First-principles data

trigonal ordered CaAuP0.5Sb0.5 [P3m1] / PET-OMat-S (machine-learned potential) / bulk modulus 54 GPa
monoclinic Sr2Sn3O8 (strontium tin oxide) [C2/m] / PBEsol / bulk modulus 109 GPa
tetragonal MgYPd5P2 (magnesium yttrium palladium phosphide) [P4/mmm] / PBEsol / bulk modulus 152 GPa
rhombohedral NiCuAl3 intermetallic [R3m] / EAM (force field) (remark: doubtful: it relaxed to a cell whose proportions differ from the given one's by over 8%) / bulk modulus 90 GPa
FeNi4Al [C2/m] / MACE-MPA-0 (machine-learned potential) / bulk modulus 180 GPa
trigonal Al4Cl4SSe3 [P3m1] / HSE06+D3 / bulk modulus 20 GPa
monoclinic ordered Bi2Te0.5Se2.5 [Cm] / SevenNet-0+D3(BJ) (machine-learned potential) / bulk modulus 37 GPa
rhombohedral Ni3Ge2 (nickel germanide) [R-3m] / PBEsol / bulk modulus 165 GPa
V4AuCuC2 [P-6m2] / PET-OMAD-S (machine-learned potential) / bulk modulus 189 GPa
triclinic MoFeCo3 intermetallic [P1] / CHGNet 0.3.0 (machine-learned potential) / bulk modulus 192 GPa
cubic VWCr2 intermetallic [Fm-3m] / PBEsol / bulk modulus 273 GPa
SrPd2In [P63/mmc] / PET-OMat-S (machine-learned potential) / bulk modulus 43 GPa
Cr3Mo3Ge2 [R32] / SevenNet-l3i5 (machine-learned potential) / bulk modulus 227 GPa
tetragonal Pt4NiCu4 intermetallic [I4/mmm] / EAM (force field) / bulk modulus 186 GPa
Zr5NbFe3Zn3 [Cmm2] / SevenNet-0 (machine-learned potential) / bulk modulus 142 GPa
monoclinic C2N3Ti8 [C2/m] / PET-OMAD-S (machine-learned potential) / bulk modulus 179 GPa
Co3IrGa4 [Pmmm] / PET-OMat-S (machine-learned potential) / bulk modulus 179 GPa
triclinic Lu5Sc3C6 (lutetium scandium carbide) [P1] / r2SCAN / bulk modulus 105 GPa
rock salt barium polonide / PBEsol / bulk modulus 29 GPa
orthorhombic Pt6CuAgZn intermetallic [Fmm2] / MACE-MPA-0 (machine-learned potential) / bulk modulus 192 GPa
tetragonal Ti3Ir2Pt intermetallic [P4/mmm] / SevenNet-l3i5 (machine-learned potential) / bulk modulus 220 GPa
NiCoRuSi2 [Pmma] / MACE-MPA-0 (machine-learned potential) / bulk modulus 216 GPa
orthorhombic InGa5P6 (indium gallium phosphide) [Pmm2] / PET-MAD-S 1.6 (machine-learned potential) / bulk modulus 76 GPa
Cu2ZnBr4 [P-42m] / r2SCAN / bulk modulus 28 GPa